Calculated properties

[DFT (PBEsol)] indium(II) sulfide (space group P63/mmc, No. 194), 2D sheet, 2 monolayers: electron affinity = 4.76 eV
[DFT (PBE)] chalcopyrite silver indium ditelluride (110), d_slab = 9.3 Å: electron affinity = 4.18 eV